formula	symmetry	system	theory	remark	result
H-saturated 4H-SiC(0001) surface, one H per top Si	-	reaction Si-H* + AlMe3 → Si-AlMe2* + CH4 (ligand exchange on a hydrogen-ended surface), periodic cell with a 0.98 nm² cross section	r2SCAN+rVV10	on the hexagonally stacked one of this polytype's two terraces	highest occupied level of the slab relative to the vacuum level after the reaction and removal of any gaseous product -5.94 eV; lowest unoccupied eigenvalue of the final-state slab (E_vac = 0, any gas-phase product removed) -3.11 eV; change in outward dipole moment per cell from the pre-reaction to the post-reaction surface (any gaseous product removed) 0.10 e Å
rutile GeO2	P42/mnm	Pt on Ge's site, in its lowest form at each charge	HSE06	not checked against measurements	V_rel (q = 0) 4.6 Å^3; slope of the defect formation energy versus biaxial strain in the (001) plane (tensile positive) for charge state 0 -40 meV/%; strain derivative of the defect formation energy under uniaxial tension along [100], charge state 0 -11 meV/%
monoclinic ZrO2	-	Ga substitutional on Zr next to a La substitutional on Zr, charge state -1, total spin 1/2, approximate point group C1	HSE06	this charge is never the stable one	total gallium spin population -0.01 electrons; total lanthanum spin population 0.01 electrons; total oxygen spin population 1.02 electrons; total zirconium spin population -0.03 electrons
Mo(110)/w-Al0.67Sc0.33N(0001)/Mo(110) capacitor in short circuit	-	8 cation planes thick, ordered alloy with zigzag chains of the rarer cation, bcc Mo strained to fit the film, single domain, with Mg in place of all the outermost cations at its top interface	PBEsol on r2SCAN+rVV10 geometries	not checked against measurements; an interface reacted; such voltages were far off in lab checks, mostly with the wrong sign	internal bias voltage at zero displacement field (top minus bottom electron barrier height) 0.23 V
low quartz (SiO2)	-	C substitutional on O next to an interstitial Li atom, total spin moment of 1 μB in the +2 charge state and 2 μB in the +1 charge state, with a metastable structure in the +1 charge state	DD-r2SCAN	one charge is never the lowest (negative U); the pair isn't bound at some charges; one vibration describes it poorly; the carrier changes its orbital on the way; such barriers missed their lab check, and real ones can be far lower	activation barrier for capture of an electron at charge +2, Marcus model 0.44 eV
SiF3–CH3 + F⁻(aq) (Si–C cleavage, low-k OSG cluster model)	-	associative attack at 1 molar etchant, with 6 more water molecules included explicitly	ωB97M-V/SMD//B3LYP-D4	this method missed its lab check	Gibbs energy of activation at 25 °C taken as the largest increase from the reactants or any preceding minimum 123.3 kJ mol⁻¹; common logarithm of the transition-state theory (TST) rate per bond per second in 1 molar etchant at 25 °C -8.8; log k2 (Eyring, per bond, k2 in M⁻¹ s⁻¹, 25 °C, infinite dilution) -7.1
gas-phase dissociative ionization e⁻ + MgCpCl → MgCl⁺ + Cp + 2 e⁻	-	-	CCSD(T)//ωB97X-D3(BJ)	not checked against measurements	reaction threshold energy from thermochemistry at 0 K 11.36 eV
amorphous In-Zn oxide (In:Zn = 1:5)	-	Zn atom (bonded to 4 O; 3.97 Å from the defect) at interstitial H (charge -1; as H on metal; nearest metals Zn at 1.6 Å, Zn at 1.7 Å, Zn at 2.4 Å, Zn at 2.5 Å and In at 3.1 Å)	r²SCAN	such values missed their lab check; a learned potential made the glass; usually not the lowest form at this charge; the sign means little, as η is near 1	C_Q(⁶⁷Zn) -25.3 MHz; ηQ 0.90
dissociation step *CHCHCCH → *C2H2 + *CHC on the (100) facet of Ir	-	-	r2SCAN+rVV10//rev-vdW-DF2	the same calculation in rev-vdW-DF2 missed its lab check	energy barrier for the surface reaction from the adsorbed initial state 1.23 eV
wurtzite-structure GaN containing 4.17 at.% beryllium and 4.17 at.% silicon relative to total cations	-	zero stress, one Ga44Be2Si2N48 special quasirandom structure (SQS)	r2SCAN+rVV10	-	effective coordination number around N 3.9; mean bond length of nitrogen atoms 1.923 Å
otherwise clean pseudomorphic Si0.5Ge0.5(001)-2×1 on Si (−2.0% in-plane strain)	-	reaction Si2H5* → SiH2* + SiH3* (decomposition of an adsorbed fragment; the group's SiH3 moves to a surface Si atom that is two bonds from its site, and its Si atom bonds to a surface Ge atom that is two bonds from its site) at the two atoms of one dimer (Si-Si2H5 and Si-H), 2.36 nm² slab cell	HSE06-D3(BJ)//r2SCAN+rVV10	r2SCAN+rVV10 missed its lab check on barriers; a lower path may exist; one random arrangement of the alloy; the reference surface isn't in its lowest form	activation energy from the start of the reaction path 1.93 eV
H/Si(100)-(2×1) at 1 ML coverage (one H on each dimerized Si)	-	band of the bend of CH bonded to two C and Hf (the 5th highest in wavenumber of 6 such; 6 modes per cell) at the reacting site after the step Si-H* + Hf(MeCp)2Me(OMe) → Si-Hf(MeCp)2(OMe)* + CH4, lateral cell size 1.2 nm²	rev-vdW-DF2	not checked against measurements; the product may have lower forms	infrared band strength per cell for out-of-plane polarisation 3.4 km/mol
gaseous SO2Cl	-	name: chlorodioxosulfur	G0W0@ωB97X-D3(BJ)//ωB97X-D3(BJ)	not checked against measurements	EB of occupied level 1 (numbered from the HOMO, degenerate levels grouped) 11.2 eV; EB of occupied level 2 (numbered from the HOMO, degenerate levels grouped) 12.6 eV; EB of occupied level 3 (numbered from the HOMO, degenerate levels grouped) 13.1 eV; EB of occupied level 4 (numbered from the HOMO, degenerate levels grouped) 13.1 eV; EB of occupied level 5 (numbered from the HOMO, degenerate levels grouped) 13.7 eV; EB of occupied level 6 (numbered from the HOMO, degenerate levels grouped) 13.8 eV
the transition state of the gas-phase abstraction Ir(Me-amd)(CO)2 + NH2 → Ir(CH3NC(CH3)NCH2)(CO)2 + NH3	-	doublet path; Me-amd: N,N'-dimethylacetamidinate	ωB97X-D3(BJ)	-	C···H separation in the bond undergoing cleavage 1.22 Å; C-H Mayer bond order (breaking bond) 0.69; length of the developing nitrogen–hydrogen bond 1.60 Å; Mayer bond order of the forming N-H bond 0.22
gas-phase protolysis Ni(dmap)2 + CH3OH → Ni(CH3O)(dmap) + Hdmap	-	Hdmap: 1-dimethylamino-2-propanol, dmap: 1-dimethylamino-2-propoxide	PBE0-D3(BJ)//ωB97X-D3(BJ) (ωB97X-V for some structures)	the same calculation in ωB97M-V missed its lab check on activation energies; the saddle lies below the separated products; spin-contaminated	enthalpy barrier at 298 K with respect to the free reactants on the singlet potential energy surface 7.0 kJ mol⁻¹
ZrHfO4	Pc	native O interstitial, polar orthorhombic phase, Hf and Zr in alternate (001) planes, charge -2, C1 symmetry, atom: the defect's O, with 3 Zr, 1 Hf and 5 O as neighbours	r²SCAN	-	highest single-atom vibrational wavenumber with all other atoms frozen 636 cm⁻¹; second-highest vibrational wavenumber from the single-atom partial Hessian (all other atoms frozen) 568 cm⁻¹; Einstein wavenumber along the softest principal axis (all other atoms fixed) 418 cm⁻¹
an extra N atom in amorphous Al60Ti40	-	mean over cells, no tunneling	RPBE + harmonic transition-state theory on rescaled r2SCAN geometries and vibrations	not checked against measurements; for H in metallic glasses such barriers are mostly above the measured ones; a learned potential made the glass; may be off by several orders of magnitude	common logarithm of the diffusion coefficient D (m² s⁻¹) at 25 °C -37.2; common logarithm of the diffusion coefficient D (m² s⁻¹) at 100 °C -31.1; common logarithm of the diffusion coefficient D (m² s⁻¹) at 400 °C -20.2
zircon-type ZrSiO4	-	oxygen divacancy, charge -1, spin 1/2, about C2 symmetry, nucleus: Si with 3 O at 1.68 to 1.69 Å, 3.32 Å from the atom with the most spin, mean of 2 alike	r2SCAN on HSE06 geometries	this charge is never the stable one	Voronoi spin population of the atom 0.015 electrons
Al2Pt	Fm-3m	freestanding [110]-oriented nanowire, 0.76 nm in diameter,, 11 atoms/cell, cell formula Al7Pt4, 300 K, I ∥ wire axis, site-projected within atomic spheres	r²SCAN	magnetic here, unlike the bulk, perhaps spuriously; another spin state competes	G_undercoordinated/G_total (ballistic) 96.0 %
sixth transition state in the aqueous cleavage of the Si-N bond of Si(NH2)2(OH)-NHSiH3 (a cluster model of silicon nitride) by HF	-	2 further explicit waters, etchant at 1 mol/L, associative path; at this point: H transfer	B3LYP-D4/C-PCM	-	Si–N(leaving group) distance 1.988 Å; modulus of the imaginary frequency ωi 987 cm⁻¹
Nb in place of one Ni atom 2.1 Å below the Al/Ni-terminated NiAl(110) surface	-	-	RPBE on rescaled rev-vdW-DF2 geometries	the same calculation in rev-vdW-DF2 missed its lab check on pure metals	substitution energy ΔE_sub (Nb source: solid Nb, Ni sink: bulk ferromagnetic Ni) 2.14 eV; segregation energy E_seg with respect to the same type of site at a depth of 4.2 Å (negative if this site is favoured) 0.01 eV
dissociation step *Ru(CO)4 → *Ru(CO)3 + *CO on the (0001) facet of Ru	-	-	rev-vdW-DF2	this method missed its lab check; a ligand is bound by another atom than usual; it probably has a faster way to split; an earlier saddle may be higher	energy barrier for the surface reaction from the adsorbed initial state 0.24 eV
bare Nb(110) surface	-	ordered monolayer of the phosphonic acid C18H39O3P (R-PO(OH)2 → RPO3H* + ½ H2, R = octadecyl)	optB88-vdW on rev-vdW-DF2 geometries	this kind of calculation missed its lab check	most favourable monolayer density in terms of energy per molecule (of 3.72, 4.34 and 5.21) 3.72 molecules/nm²
H interstitial near the amorphous Al2O3/amorphous Si3N4 interface	-	z = 2.3 Å into a-Si3N4 (z = 0 at interface 2), nearest bonded atoms 1 N at q = +1, 1 Al and 1 Si at q = -1, εF = ε_VBM of a-Si3N4, μ set by molecular H2	r²SCAN	one site in one model; its depth differs with its charge; not checked against measurements	E_f (q = -1) 1.30 eV